DFT results

CuNi2Co (space group P4/mmm, #123) / HSE06 (remark: doubtful: the run may have ended in a false, metastable or unconverged electronic or spin state; without LO-TO splitting) / top optical phonon 349 cm-1
PbFe2Ti (space group Fm-3m, #225) / LDA / lowest optical phonon at the zone centre (negative if imaginary) 205.6 cm⁻¹